DFT (r2SCAN) run on Rb₂CaZn₂O₄ (No. 12) finished: electron effective mass = 0.37 m_0
r²SCAN+rVV10 run on C₁₃H₁₄N₂O₆S (No. 2) finished: electron effective mass = 7.10 m_0
r²SCAN+rVV10 run on Tl₂DyGaI₆ (No. 146) finished: electron effective mass = 1.20 m_0
r²SCAN+rVV10 run on beta-CsSb finished: electron effective mass = 0.60 m_0
r²SCAN+rVV10 run on Sr₂CaSb₂ (No. 164) finished: electron effective mass = 0.43 m_0
r²SCAN+U run on La₂Ni₂O₅ (No. 15) finished: electron effective mass = 2.40 m_0
r²SCAN+rVV10 run on Cs₄IrO₄ (No. 87) finished: electron effective mass = 14.00 m_0
DFT (r2SCAN) run on Rb₂Na₄Be₂O₅ (No. 136) finished: electron effective mass = 0.43 m_0
DFT (r2SCAN) run on Mg₄B₆O₁₂Se (No. 217) finished: electron effective mass = 0.48 m_0
r²SCAN+U run on MnSeO₃ (No. 14) finished: electron effective mass = 3.80 m_0
DFT (r2SCAN) run on ZnCrPuO6 (P-31c) finished: electron effective mass = 11.00 m_0
r²SCAN+rVV10 run on TcBr₄ (No. 61) finished: electron effective mass = 11.00 m_0
DFT (r2SCAN) run on double perovskite Ba₂InTaO₆ finished: electron effective mass = 2.60 m_0
DFT (r2SCAN) run on Bi₁₁O₁₆(PO₄) (No. 1) finished: electron effective mass = 6.10 m_0
DFT (r2SCAN) run on BiPtSbO₆ (No. 163) finished: electron effective mass = 0.89 m_0
DFT (r2SCAN) run on CsSb(SO₄)₂ (No. 19) finished: electron effective mass = 1.70 m_0
r²SCAN+rVV10 run on Ca3SnTe4 (Cmmm) finished: electron effective mass = 0.41 m_0
r²SCAN+rVV10 run on Re₂NS₂Cl₁₁ (No. 15) finished: electron effective mass = 21.00 m_0
DFT (r2SCAN) run on Rb₃Y(AsO₄)₂ (No. 164) finished: electron effective mass = 0.46 m_0
r²SCAN+rVV10 run on CoVS₃ (No. 11) finished: electron effective mass = 1.80 m_0
r²SCAN+U run on Rb₂Fe₂O(AsO₄)₂ (No. 62) finished: electron effective mass = 2.90 m_0
DFT (r2SCAN) run on Ba2YNpO6 (C2/m) finished: electron effective mass = 16.00 m_0
r²SCAN+U run on ZnFeSi₂O₆ (No. 15) finished: electron effective mass = 0.47 m_0
DFT (r2SCAN) run on Sr3Sc(BO3)3 (R-3) finished: electron effective mass = 20.00 m_0
r²SCAN+rVV10 run on Cs₃Rb₂CuSb₂ (No. 166) finished: electron effective mass = 0.24 m_0
DFT (r2SCAN) run on Cs₂S₂O₃·H₂O (No. 12) finished: electron effective mass = 6.40 m_0
r²SCAN+rVV10 run on C12H10N2NiO4 (C2/c) finished: electron effective mass = 2.20 m_0
r²SCAN+rVV10 run on Ba2Cu2HfSe5 (C2/m) finished: electron effective mass = 0.44 m_0
DFT (r2SCAN) run on Bi₃TiNbO₉ (No. 4) finished: electron effective mass = 1.40 m_0
HSE06 + spin-orbit coupling run on Sb2Te2S (R-3m) finished: electron effective mass = 0.07 m_0
r²SCAN+rVV10 run on CdC₄O₄·2H₂O (No. 14) finished: electron effective mass = 0.96 m_0
r²SCAN+rVV10 run on RbKTl₂Br₄ (No. 10) finished: electron effective mass = 0.45 m_0